Simulation summary

rhombohedral rhodium nickel silicide Rh4NiSi2 in R-3m; r2SCAN+rVV10 (remark: doubtful: a missing or small moment may come from starting with too little spin, or none); electronic density of states near the Fermi level (within about 0.2 eV) 0.721 states/eV per atom
tetragonal BaSrCa2Sb2O in I4mm; MS0; conduction-band effective mass 0.21 m_0
ZrSHCl in R3m, sheet, 2 layers; mBEEF; theoretical E_gap 1.25 eV
rhombohedral Zr12N15Br in R3; DFT-HSE06; theoretical widest gap in the density of states around E_F 1.975 eV; theoretical energy gap between occupied and unoccupied states 0.000 eV
orthorhombic manganese zirconium tungsten oxide Mn2ZrWO8 in Cmmm, (010) surface, 7.0 Å thick layer; DFT-PBEsol (remark: not the ground state); valence band maximum below the vacuum level 6.17 eV
hexagonal titanium chromium carbide TiCrC in P-62m; DFT-r2SCAN; unit cell dimension a 5.887 angstrom; lattice constant c 3.048 angstrom
ZrSn2Se6 in P-31m; rVV10 (remark: doubtful: it relaxed to a cell whose proportions differ from the given one's by over 8%); electronic density of states near the Fermi level (within about 0.2 eV) 0.360 states/eV per atom; isotropic shear modulus μ (Hill approximation) 13.46 GPa; polycrystalline Young's modulus (Hill) 35.69 GPa; elastic stiffness c11 78.71 GPa; elastic stiffness c12 29.64 GPa; elastic stiffness c13 22.32 GPa
monoclinic PdGeSe3 in C2/m, point defect I(Se) (site 1 of 3), 1/18 substitution; mBEEF (remark: doubtful: it includes the strain energy of another functional's geometry); substitution energy E_sub 1.27 eV
tetragonal lanthanum iridium platinum silicide LaIrPtSi2 in P4/nmm; vdW-DF-cx; electronic density of states near the Fermi level (within about 0.2 eV) 0.344 states/eV per atom
orthorhombic indium aluminum antimonide In2Al3Sb5 in Imm2; rev-vdW-DF2; conduction-band effective mass 0.04 m_0
Ir2InO6 in P-31m, neutral N interstitial, 27-atom cell, from the pure elements; DFT-PBEsol (remark: doubtful); formation enthalpy 2.17 eV
NaCrF6 in Fm-3m; v2-sregTM (remark: doubtful: the run may have ended in a false, metastable or unconverged electronic or spin state); electronic density of states near the Fermi level (within about 0.4 eV) 0.516 states/eV per atom
orthorhombic cesium sodium platinum arsenide CsNaPtAs2 in Cmcm, (100) surface, 13.6 Å thick layer; DFT-HSE06; surface formation energy 0.31 J/m2
MgHfAl2 in P4/mmm, neutral Al vacancy, 32-atom cell, from the pure elements; MACE-MPA-0 (machine-learned potential); formation enthalpy 1.83 eV
rhombohedral Sc4Ni2ZnGa intermetallic in R-3m, point defect Pt(Ni), 1/8 substitution; r2SCAN+rVV10; electronic density of states near the Fermi level (within about 0.4 eV) 0.622 states/eV per atom
Sn5Ge6Si5 in P1, Al substituting for Ge (site 5 of 6), 1 in 12; PET-MAD-S 1.6 (machine-learned potential); substitution energy E_sub 0.02 eV
YbAl3 in Pm-3m, (111) surface, 9.7 Å film; DFT-PBEsol; work function Φ 3.71 eV
monoclinic niobium carbide Nb10C7 in C2/m, (110) surface, 9.7 Å thick layer; DFT-PBEsol; electronic density of states near the Fermi level (within about 0.2 eV) 0.597 states/eV per atom
orthorhombic In2PSb in Amm2; DFT-HSE06; electronic density of states near the Fermi level (within about 0.4 eV) 0.328 states/eV per atom
orthorhombic scandium indium nitride ScIn2N3 in Immm; M08-HX; theoretical E_gap 4.78 eV
cubic TiAu2Al intermetallic in Fm-3m, (110) surface, 11.3 Å thick layer; r2SCAN+SOC; electronic density of states near the Fermi level (within about 0.2 eV) 0.695 states/eV per atom
tetragonal Ta5W4Pd intermetallic in P4/mmm, neutral point defect V(W) (8-fold site), 40-atom cell, chemical potentials of the pure elements; DFT-r2SCAN; formation enthalpy 3.37 eV
La4PdAg3 in P4/mmm, Pt substituting for Ag (14-fold site), 1 in 12; AM05; electronic density of states near the Fermi level (within about 0.4 eV) 1.001 states/eV per atom
monoclinic WRh3 intermetallic in C2/m; DFT-PBEsol; electronic density of states near the Fermi level (within about 0.4 eV) 0.724 states/eV per atom
monoclinic calcium gold germanide Ca3Au4Ge2 in C2/m, (001) surface, 15.9 Å thick layer; DFT-PBEsol (remark: doubtful: this method may have relaxed the cell to another structure than the given one); work function Φ 3.27 eV
orthorhombic Mg3SSe2 in Immm, (100) surface, 7.6 Å thick layer; DFT-r2SCAN; surface formation energy 0.81 J/m2
tetragonal Ni5GeSi in P4/mmm, neutral point defect V(Ge), 28-atom supercell; DFT-r2SCAN; electronic density of states near the Fermi level (within about 0.4 eV) 0.989 states/eV per atom
monoclinic Ga2S3 in Cc; DFT-PBEsol; theoretical widest gap in the density of states around E_F 1.643 eV; theoretical energy gap between occupied and unoccupied states 1.643 eV [measured: band gap = 3.2 eV]
tetragonal potassium sodium chromium oxide KNa2CrO4 in I-42m, (100) surface, 8.6 Å thick layer; HISS (remark: doubtful: it includes the strain energy of another functional's geometry); surface formation energy 0.50 J/m2
trigonal CaScPt2Ga2 intermetallic in P-3m1, (11-20) surface, 4.4 Å thick layer; DFT-r2SCAN; electronic density of states near the Fermi level (within about 0.2 eV) 0.746 states/eV per atom
rhombohedral sodium rhodium selenide NaRhSe2 in R-3m; DFT-PBEsol; formation enthalpy -0.69 eV per atom
La2AuAl7 in P4mm; DFT-r2SCAN; unit cell dimension a 4.367 angstrom; lattice constant c 11.02 angstrom